First-principles data

Ba4ZnCd [Cmmm] by HSE06 (remark: without LO-TO splitting) -> top optical phonon 91 cm⁻¹
CoTi5 [P4/mmm] by BEEF-vdW (remark: without LO-TO splitting) -> top optical phonon 285 cm⁻¹